Task: estimate the r2SCAN+rVV10 result for an unsupported 6-cation-layer (100) slab cleaved from ferroelectric o-Hf0.5Zr0.5O2 (Pca21) (polar axis c, Hf and Zr in alternate planes, with 2 NH3 taken up on each face per 26 Å² cell) (remark: not checked against measurements; the lowest empty level may be a vacuum state; sensitive to the arrangement of H; the k-mesh can miss a band edge).
Answer: electron affinity (polarization's negative face) 0.79 eV and computed band gap (counting any surface states) 3.7 eV

Q: What does one-shot HSE06 on r2SCAN+rVV10 orbitals and geometries give for an unsupported 3-cation-layer (001) slab cleaved from ferroelectric o-ZrO2 (Pca21) (polar axis c, bare) (remark: not checked against measurements; it may have no barrier to the lower form; only metastable; the k-mesh can miss a band edge)?
A: The electron affinity (from the bulk band edge, polarization's positive face) is 1.43 eV and the electron affinity (from the bulk band edge, polarization's negative face) is 3.68 eV.

Q: What does one-shot HSE06 on r2SCAN+rVV10 orbitals and geometries give for the 6-cation-layer unsupported (101) slab of anatase TiO2 (space group I41/amd) (2×1 cell, bare, doped with 2 Nd for Ti and 1 O vacancy per 39 Å² cell, dopants in the middle layers) (remark: not checked against measurements; one-shot gaps come out too wide in this compound; the k-mesh can miss a band edge; 4f levels left out)?
A: The electron affinity (face with the higher vacuum level) is 4.27 eV, the electron affinity (face with the lower vacuum level) is 3.80 eV and the computed band gap (counting any surface states) is 4.1 eV.

Task: estimate the r2SCAN+rVV10 result for an unsupported 10-cation-layer (101) slab cleaved from ferroelectric o-HfO2 (Pca21) (polar axis c, bare) (remark: not checked against measurements; it may have no barrier to the lower form; only metastable; the k-mesh can miss a band edge).
Answer: electron affinity (polarization's positive face) 1.89 eV